Simulation summary

Ca2PtRhSi2 in P21/m, +1.5% biaxial strain in the (001) plane; r2SCAN; electronic density of states near the Fermi level (within about 0.4 eV) 0.519 states/eV per atom; energy relative to the unstrained structure 3.132 meV atom⁻¹; average in-plane stress (tensile positive) 1.711 GPa
tetragonal Ba4CuAgSb2O8 in I4/mmm; PBEsol; electronic density of states near the Fermi level (within about 0.4 eV) 0.319 states/eV per atom
orthorhombic HfTiNi in Pnma; HSE06 (remark: doubtful: the average over energy may be far from the value at the Fermi level itself, and can even change the other way); electronic density of states near the Fermi level (within about 0.4 eV) 0.429 states/eV per atom
monoclinic Ba2Mg6SnSi2 in Cm; v2-sregTM; electronic density of states near the Fermi level (within about 0.4 eV) 0.383 states/eV per atom
cubic Hf4GaO8 in F-43m, biaxially strained by -0.5% in the (001) plane; HSE03; electronic density of states near the Fermi level (within about 0.4 eV) 0.213 states/eV per atom; energy relative to the unstrained structure 0.293 meV atom⁻¹; average in-plane stress (tensile positive) -0.587 GPa
trigonal Mo2Ta2S5Te3 in P3m1; r2SCAN+rVV10 (remark: doubtful: the run may have ended in a false, metastable or unconverged electronic or spin state); electronic density of states near the Fermi level (within about 0.4 eV) 0.363 states/eV per atom; degree of spin polarisation around E_F -5.03 %
trigonal TaMoCN in P3m1; OFR2; electronic density of states near the Fermi level (within about 0.4 eV) 0.398 states/eV per atom
tetragonal Ta4FeP in P4/mcc, biaxially strained by -2.4% in the (001) plane; SCAN; electronic density of states near the Fermi level (within about 0.4 eV) 0.758 states/eV per atom
trigonal ZrNb2ReS8 in P3m1, +2.25% shear deformation between [1-100] and [11-20]; rev-vdW-DF2; electronic density of states near the Fermi level (within about 0.4 eV) 0.598 states/eV per atom; energy relative to the unstrained structure 0.798 meV atom⁻¹; shear stress τ 0.714 GPa
orthorhombic Y3Ni4Pb4 in Immm, in the unit cell of Y3Ni4Ge4; HSE06; electronic density of states near the Fermi level (within about 0.4 eV) 0.355 states/eV per atom
tetragonal Ti2TaNbCo2Al10 in I4/mmm; PBEsol+SOC; electronic density of states near the Fermi level (within about 0.4 eV) 0.785 states/eV per atom
orthorhombic TiSb4 in Ibam; PBEsol; electronic density of states near the Fermi level (within about 0.4 eV) 0.564 states/eV per atom
orthorhombic HfRhPb in Pnma; N12; electronic density of states near the Fermi level (within about 0.4 eV) 0.584 states/eV per atom
hexagonal Cu10AlSn in P-62m; r2SCAN; electronic density of states near the Fermi level (within about 0.4 eV) 0.291 states/eV per atom
ZrNbCAs in P-3m1, P-3m1 order with 15% unlike pairs; LDA; electronic density of states near the Fermi level (within about 0.4 eV) 0.380 states/eV per atom
orthorhombic Cd5Zn2Se3Te4 in Imm2; PBEsol; electronic density of states near the Fermi level (within about 0.4 eV) 0.342 states/eV per atom
orthorhombic PbO2 in Pnma, biaxially strained by -0.75% in the (010) plane; AM05 (remark: doubtful: the average over energy may be far from the value at the Fermi level itself, and can even change the other way); electronic density of states near the Fermi level (within about 0.4 eV) 0.545 states/eV per atom
tetragonal LiNbIrAl in P-42m; SCAN; electronic density of states near the Fermi level (within about 0.4 eV) 0.206 states/eV per atom
monoclinic LuNbSe4 in C2/c, biaxially strained by -1% in the (001) plane; PBEsol; electronic density of states near the Fermi level (within about 0.4 eV) 0.208 states/eV per atom; energy relative to the unstrained structure 1.512 meV atom⁻¹; average in-plane stress (tensile positive) -0.980 GPa
Ca3La6BC2Pb3 in C2/m; optB88-vdW; electronic density of states near the Fermi level (within about 0.4 eV) 0.496 states/eV per atom
orthorhombic MgIn2GaSn2 in Ibam; SOGGA11 (remark: doubtful); electronic density of states near the Fermi level (within about 0.4 eV) 0.369 states/eV per atom
In6N3PAs2 in P3m1, P3m1 order with 8% unlike pairs; r2SCAN; electronic density of states near the Fermi level (within about 0.4 eV) 0.104 states/eV per atom; configurational energy relative to the ordered P3m1 structure containing 33% unlike pairs -12.96 meV atom⁻¹
triclinic HfTiV2Se2Te6 in P1, in the unit cell of HfTiZr2Se2Te6; r2SCAN+D3(BJ)-ATM; electronic density of states near the Fermi level (within about 0.4 eV) 0.504 states/eV per atom; degree of spin polarisation around E_F 55.71 %; maximum local spin moment 1.732 μ_B
triclinic Mg3CuTi4N8 in P1; vdW-DF2; electronic density of states near the Fermi level (within about 0.4 eV) 0.091 states/eV per atom
monoclinic Mn2Fe2Al7 in C2/m; PBEsol; electronic density of states near the Fermi level (within about 0.4 eV) 0.732 states/eV per atom; degree of spin polarisation around E_F -4.76 %; maximum local spin moment 0.339 μ_B
Ta2CoIrGe2 in Pmc21, -1.2% biaxial strain in the (100) plane; PBEsol (remark: doubtful: the average over energy may be far from the value at the Fermi level itself, and can even change the other way); electronic density of states near the Fermi level (within about 0.4 eV) 0.465 states/eV per atom
NbWSe5 in P21/m; r2SCAN+rVV10; electronic density of states near the Fermi level (within about 0.4 eV) 0.182 states/eV per atom
trigonal LaIrSbO6 in P-31c; PBEsol; electronic density of states near the Fermi level (within about 0.4 eV) 0.487 states/eV per atom; degree of spin polarisation around E_F -39.57 %; maximum local spin moment 0.621 μ_B
orthorhombic Mn2Pd4SiGe in Amm2, ferromagnetic; r2SCAN; electronic density of states near the Fermi level (within about 0.4 eV) 0.323 states/eV per atom; degree of spin polarisation around E_F -8.54 %; maximum local spin moment 4.091 μ_B
Ta2MoCo6Al3 in P4/mmm; r2SCAN; electronic density of states near the Fermi level (within about 0.4 eV) 0.588 states/eV per atom
monoclinic C26H12Cl4GaSe14 in P21/m; TM (remark: doubtful: the average over energy may be far from the value at the Fermi level itself, and can even change the other way); electronic density of states near the Fermi level (within about 0.4 eV) 0.055 states/eV per atom
orthorhombic URe2, biaxially strained by +1% in the (001) plane; PBEsol; electronic density of states near the Fermi level (within about 0.4 eV) 1.632 states/eV per atom; energy relative to the unstrained structure 3.612 meV atom⁻¹; average in-plane stress (tensile positive) 3.118 GPa